DFT results

Compound; Symmetry; System; Method; Remark; ⁹¹Zr Fermi contact term A_iso [MHz]
HfZrO4; Pc; Al on Zr's site next to Si on Hf's site, polar orthorhombic phase, Hf and Zr in alternate (001) planes, charge 0, spin 1/2, about C1 symmetry, nucleus: Zr with 7 O at 2.03 to 2.33 Å, 3.58 Å from the atom with the most spin; DD-PBE0 on HSE06 geometries; "a lower, rearranged state exists; the isotropic part is numerically unsure by about 3 MHz; the isotropic part lacks core polarization"; 2.85
monoclinic ZrO2; -; Ga-on-Zr substitution neighboring a missing O atom, charge -2, spin 1/2, on the O site with 3 Zr at a mean 2.09 Å, about C1 symmetry, nucleus: Zr with 7 O at 2.04 to 2.27 Å, 3.46 Å from the atom with the most spin; PBEsol on HSE06 geometries; "hardly checked against measurements for such a metal; much of the isotropic part may be the PAW potential's error; the isotropic part is numerically unsure by about 3 MHz; the orbital term is left out, and may be large; the isotropic part lacks core polarization"; -10.3